DFT results

crystal	symmetry	system	functional	result
ScCu3Ga2	P63/mmc	neutral H interstitial, 36-atom cell	r2SCAN+SOC	average DOS within approximately ±0.4 eV of the Fermi level 0.327 states/eV per atom
Ba2LaTaO6	R-3	Ca substituting for Ta, 1 in 4	SevenNet-l3i5 (machine-learned potential)	ΔE_sub 7.99 eV
stannite-type Zn2CuGaS4	-	-	hybrid DFT (HSE06)	mh* (harmonic average over directions) 0.564 m0
Hf3VN4	R-3m, no. 166	tungsten atom occupying a hafnium lattice site (site 1 of 3), 5.56% W	EV93	average DOS within approximately ±0.4 eV of the Fermi level 0.409 states/eV per atom